DFT results

At the r2SCAN+rVV10 level, Hg2CuBS4 (space group I-4) shows a hole conductivity effective mass (directional harmonic mean) of 0.252 mₑ.
According to DFT-r2SCAN, Cu4Sc2Lu2O4Se3S (space group I4mm) (remark: doubtful) has a hole conductivity effective mass (directional harmonic mean) of 0.663 mₑ.
According to r2SCAN+D3(BJ), AlGaBAs3 (space group Imm2) has a hole conductivity effective mass (directional harmonic mean) of 0.203 mₑ.
According to r2SCAN+D3(BJ), a 2D sheet of CrS2 (chromium disulfide) (space group R3m) (2 monolayers) has a hole conductivity effective mass (directional harmonic mean) of 2.303 mₑ.
At the r2SCAN+D4 level, Bi4Se3SCl4 (space group Pm) shows a hole conductivity effective mass (directional harmonic mean) of 1.493 mₑ.
According to rev-vdW-DF2, Zr2SOH2Br2 (space group Pm) has a hole conductivity effective mass (directional harmonic mean) of 0.997 mₑ and a formation energy referenced to the R3m phases of ZrSHBr and ZrOHBr of 10.40 meV/atom.
At the r2SCAN+D3(BJ)-ATM level, InSe3 (space group P1) (remark: doubtful) shows a hole conductivity effective mass (directional harmonic mean) of 0.947 mₑ.
At the DFT-PBEsol level, IrSiTe (space group P2_1/c) shows a hole conductivity effective mass (directional harmonic mean) of 0.343 mₑ, an arithmetic mean of the Voigt and Reuss shear moduli of 88.31 GPa, a Young's modulus (Voigt–Reuss–Hill average) of 220.3 GPa, a νH of 0.247 and a polycrystalline P-wave velocity of 5.121 km s⁻¹.
At the DFT-PBEsol level, AgInS2O8 (space group C2/m) (remark: doubtful) shows a hole conductivity effective mass (directional harmonic mean) of 3.795 mₑ.
According to r2SCAN+rVV10, KHBr2 (space group P6_3/mmc) has a hole conductivity effective mass (directional harmonic mean) of 1.419 mₑ.
According to rVV10, a 2D sheet of SiSe2 (silicon diselenide) (space group P-4m2) (1 layer thick) has a hole conductivity effective mass (directional harmonic mean) of 0.536 mₑ.
At the DFT-PBEsol level, CaSrGeO4 (space group Cmcm) (remark: doubtful: it relaxed to a cell whose proportions differ from the given one's by over 8%) shows a hole conductivity effective mass (directional harmonic mean) of 1.261 mₑ and a formation energy referenced to the I4/mmm phases of Ca2GeO4 and Sr2GeO4 of 13.40 meV/atom.
At the DFT-r2SCAN level, SrCrMn2F8 (space group Cmmm) (remark: not the ground state; doubtful) shows a hole conductivity effective mass (directional harmonic mean) of 3.388 mₑ.
According to DFT-r2SCAN, GaAl3Sb2As2 (space group Amm2) has a hole conductivity effective mass (directional harmonic mean) of 0.191 mₑ, an arithmetic mean of the Voigt and Reuss shear moduli of 38.27 GPa, a Young's modulus (Voigt–Reuss–Hill average) of 95.61 GPa, a νH of 0.249, a Vickers hardness predicted by an empirical model of 5.779 GPa and a polycrystalline P-wave velocity of 5.132 km s⁻¹.
According to DFT-r2SCAN, MgCa3O12 (space group C2) has a hole conductivity effective mass (directional harmonic mean) of 2.385 mₑ and a formation energy referenced to the Aea2 phases of CaO3 and MgO3 of -6.226 meV/atom.
At the rVV10 level, a 2D sheet of ScOBr (scandium oxybromide) (space group Pmmn) (1 layer thick) shows a hole conductivity effective mass (directional harmonic mean) of 1.119 mₑ.